gas-phase dissociative ionization e⁻ + AlH(NEtMe2) → AlH⁺ + NEtMe2 + 2 e⁻
functional: B2GP-PLYP-D3(BJ)//ωB97X-D3(BJ)
remark: not checked against measurements
thermochemical threshold energy at 0 K: 8.84 eV